| crystal | symmetry | case | functional | result |
|---|---|---|---|---|
| Gd2CoAl4Ge2 | I4/mmm, #139 | - | r2SCAN | net magnetic moment μ 0.00 μ_B/atom |
| TlAlI4 | P21/c | - | r²SCAN+rVV10 | theoretical density 4.95 g/cc; energy relative to competing phases -53 meV/atom; energy of cohesion 2.77 eV/atom |
| ZrNb3C | Pnma, #62 | - | r2SCAN | cell volume per atom 16.2 Å³ per atom |
| Sb4Te2Se | R-3m, #166 | - | r2SCAN | net magnetic moment μ 0.00 μ_B/atom |
| Ba2SnS4 | P2_1/c, #14 | - | r²SCAN+rVV10 | heat of formation -1.71 eV/atom |
| Sc8ZrTi9B36 | R-3m, #166 | - | r2SCAN | heat of formation -1.02 eV/atom |
| In4Sn3O12 | P-1, #2 | Mg interstitial (Mg_{i}) | the study of a defect (r²SCAN, against HSE06's band edges) | energy of formation of the defect with the Fermi energy at the gap centre, in the growth limit that favours it -1.64 eV; interstitial E_f at EF = Eg/2 (elemental chemical potential) -4.82 eV |
| ZnBeO2 | Pna2_1, #33 | (010) face | r2SCAN | surface energy γ 1.29 J m-2 |
| SrCuF4 | I4/mcm | (001) surface | r²SCAN+U+rVV10 | E_vac − E_VBM 7.92 eV |
| Zr3Si | P4_2/n, #86 | - | r2SCAN | fully quasi-harmonic mean linear thermal expansivity at T = 300 K computed with r2SCAN 7.4 10⁻⁶/K; fraction of the positive contribution to thermal expansion canceled by modes with negative Grüneisen parameters at 300 K (r2SCAN) 0.00 % |
| CdAlSbSe | R3m, #160 | (01-18) face | r²SCAN+rVV10 | surface energy γ 0.64 J m-2 |
| CaGeO3 | P-1, #2 | (001) face | r2SCAN | E_vac − E_VBM 6.54 eV |